DFT results

Within r2SCAN ΔSCF on r2SCAN+rVV10 geometries, a surface Pt atom (bonded to H and 9 Pt; 0.1 Å above the adsorbate-free surface's top heavy atom; one of 3 alike) beside the adsorbed product of the step NH3 → NH2* + H* (NH3 dissociates at a bond to H) on uncovered (111) face of platinum (coverage 0.94 per nm²) (remark: the program warned about the relaxation's electronic state; the product may have lower forms) is found to have a Pt 4f7/2 BE (vs. E_F, one-point calibration to experiment) of 70.87 eV, a Pt 4f7/2 core-level shift with respect to the substrate line of -0.19 eV, an initial-state component of the Pt 4f7/2 binding energy shift with respect to the substrate line of -0.40 eV and a final-state contribution to the Pt 4f7/2 core-level shift relative to the substrate peak of 0.21 eV.